Simulation summary

| Formula | Symmetry | Case | Theory | Remark | Result |
|---|---|---|---|---|---|
| HfVS₂Se₂ | - | v_Hf× defect in a sheet, 36-atom cell | DFT-LDA | - | density of states within about 0.4 eV of the Fermi energy 0.455 states/eV per atom; spin polarization around the Fermi energy 26.42 %; total spin magnetic moment of the cell 2.851 μ_B; maximum local spin moment 0.625 μ_B |
| cubic Sc-Ni-Ga compound ScNi₄Ga | F4̄3m, no. 216 | - | LDA+SOC | - | density of states within about 0.4 eV of the Fermi energy 0.758 states/eV per atom |
| trigonal lanthanum indium nitride (La₉In₃N₂) | P3̄m1, no. 164 | Cᵢ× defect, 28-atom cell | HSE06 hybrid DFT | - | density of states within about 0.4 eV of the Fermi energy 0.485 states/eV per atom |
| Zr3NbAl2C2 | P3m1 | neutral Nb-on-Zr antisite (site 1 of 3), 32-atom cell | HISS | - | density of states within about 0.4 eV of the Fermi energy 0.262 states/eV per atom |
| Ti2Ga | I4/mmm | neutral Ti-on-Ga antisite, 27-atom cell | r2SCAN meta-GGA | - | density of states within about 0.4 eV of the Fermi energy 0.829 states/eV per atom |
| orthorhombic ruthenium aluminum phosphide (Ru₆Al₅P) | Immm, no. 71 | Al_Ru× defect (next to 6 Al, 2 P and 6 Ru), 24-atom cell | optPBE-vdW | - | density of states within about 0.4 eV of the Fermi energy 0.284 states/eV per atom |
| Ca2PtPd3Al4 | P-4m2 | neutral Pt-on-Pd antisite (5-fold site), 30-atom cell | r2SCAN meta-GGA | - | density of states within about 0.4 eV of the Fermi energy 0.452 states/eV per atom |
| MoSn4S10 | C2/m | - | r2SCAN meta-GGA | - | density of states within about 0.4 eV of the Fermi energy 0.196 states/eV per atom; spin polarization around the Fermi energy 77.77 %; maximum local spin moment 1.488 μ_B |
| rhombohedral manganese cobalt aluminum germanide (Mn₂Co₄AlGe) | R3̄m, no. 166 | - | BEEF-vdW | - | density of states within about 0.4 eV of the Fermi energy 0.485 states/eV per atom; spin polarization around the Fermi energy 68.67 %; maximum local spin moment 2.857 μ_B |
| monoclinic hafnium molybdenum zirconium nitride (HfMoZr₄N₆) | Pm, no. 6 | - | DFT (PBEsol) | doubtful: the average over energy may be far from the value at the Fermi level itself, and can even change the other way | density of states within about 0.4 eV of the Fermi energy 0.335 states/eV per atom |
| TiNi2Al5 | P2/m | - | r2SCAN meta-GGA | - | density of states within about 0.4 eV of the Fermi energy 0.548 states/eV per atom |
| tetragonal Ag-Cu compound AgCu₅ | P4/mmm, no. 123 | V_Cu× defect (site 1 of 3), 54-atom cell | r2SCAN meta-GGA | - | density of states within about 0.4 eV of the Fermi energy 0.286 states/eV per atom |
| hexagonal strontium copper germanide (SrCu₃Ge₂) | P6₃/mmc, no. 194 | Ag_Cu defect (7-fold site), 1 in 18 | HISS | - | density of states within about 0.4 eV of the Fermi energy 0.320 states/eV per atom |
| orthorhombic yttrium iron germanide (Y₄FeGe₈) | Pmm2, no. 25 | Ga_Ge defect (site 1 of 8), 1 in 16 | r2SCAN meta-GGA | - | density of states within about 0.4 eV of the Fermi energy 0.420 states/eV per atom; spin polarization around the Fermi energy -19.96 %; maximum local spin moment 2.212 μ_B |
| YZr11 | P6/mmm | Hf substituting for Y, 1 in 4 | DFT (PBEsol) | - | density of states within about 0.4 eV of the Fermi energy 1.257 states/eV per atom |
| BaMg2AgZn | I4mm | - | r²SCAN-L | - | density of states within about 0.4 eV of the Fermi energy 0.667 states/eV per atom |
| orthorhombic Ba-Ag compound Ba₃Ag₈ | Immm, no. 71 | Pd_Ag defect (site 3 of 4), 6.25% Pd | r²SCAN+SOC | - | density of states within about 0.4 eV of the Fermi energy 0.352 states/eV per atom |
| hexagonal Ru-Ir compound Ru₇Ir₃ | P6̄m2, no. 187 | Cu_Ru defect (site 1 of 4), 14.3% Cu | HSE12s | - | density of states within about 0.4 eV of the Fermi energy 0.716 states/eV per atom |
| monoclinic scandium palladium silicide (Sc₅Pd₄Si₆) | C2/m, no. 12 | Ti_Sc defect (12-fold site), 1 in 10 | r²SCAN+D3(BJ) | - | density of states within about 0.4 eV of the Fermi energy 0.300 states/eV per atom |
| Ti4AgGa3 | P4/mmm | - | r2SCAN meta-GGA | - | density of states within about 0.4 eV of the Fermi energy 0.771 states/eV per atom |
| ZrPdIn5 | P4/mmm | - | r2SCAN meta-GGA | - | density of states within about 0.4 eV of the Fermi energy 0.427 states/eV per atom |
| rhombohedral Ir-Ni compound Ir₄Ni | R3̄m, no. 166 | Cu_Ni defect, 1 in 7 | r2SCAN meta-GGA | - | density of states within about 0.4 eV of the Fermi energy 1.036 states/eV per atom |
| tetragonal Hf-Mn compound Hf₄Mn | I4/m, no. 87 | Ti_Hf defect, 1 in 20 | r²SCAN+SOC | - | density of states within about 0.4 eV of the Fermi energy 0.890 states/eV per atom |
| rhombohedral SrInB₂O₆ | R3̄, no. 148 | Al_B defect, 1 in 8 | r²SCAN+SOC | - | density of states within about 0.4 eV of the Fermi energy 0.467 states/eV per atom |
| tetragonal Ca-Rh-Au-Ga compound Ca₂RhAu₃Ga₄ | P4̄m2, no. 115 | - | r2SCAN meta-GGA | - | density of states within about 0.4 eV of the Fermi energy 0.393 states/eV per atom |
| monoclinic Co-Pt-Ni compound Co₂PtNi₆ | C2/m, no. 12 | - | r2SCAN meta-GGA | - | density of states within about 0.4 eV of the Fermi energy 1.025 states/eV per atom; spin polarization around the Fermi energy -73.05 %; maximum local spin moment 1.940 μ_B |
| Y2Cu7Al | P-4m2 | neutral Cu-on-Al antisite, 40-atom cell | SOGGA11 | - | density of states within about 0.4 eV of the Fermi energy 0.519 states/eV per atom |
| monoclinic HfSeTe | Cm, no. 8 | Sb_Te defect (site 4 of 5), 1 in 10 | HSE06+D3(BJ) | - | density of states within about 0.4 eV of the Fermi energy 0.141 states/eV per atom |
| δ-Cr | - | Hf_Cr defect (14-fold site), 1 in 32 | r2SCAN meta-GGA | - | density of states within about 0.4 eV of the Fermi energy 0.733 states/eV per atom |
| hexagonal Zr₂BTe | P6₃/mmc, no. 194 | Br_Te defect, 25% Br | mBEEF | - | density of states within about 0.4 eV of the Fermi energy 0.397 states/eV per atom |
| monoclinic Si₆CGe₅ | Pm, no. 6 | - | HSE06 hybrid DFT | doubtful: the average over energy may be far from the value at the Fermi level itself, and can even change the other way | density of states within about 0.4 eV of the Fermi energy 0.034 states/eV per atom |
| orthorhombic Hf-Ta-Mo compound HfTa₅Mo₆ | Immm, no. 71 | Hf_Ta× defect (site 1 of 3), 24-atom cell | r2SCAN meta-GGA | - | density of states within about 0.4 eV of the Fermi energy 0.967 states/eV per atom |